Crystal  Space group  Method  Result
orthorhombic Be1 Ir1 Ta1  Pnma  r2SCAN  magnetic moment per atom 0.00 μB/atom
Sr2PdO3  Immm  HSE06  computed minimum direct band gap 2.31 eV; computed SOC-corrected band gap 2.04 eV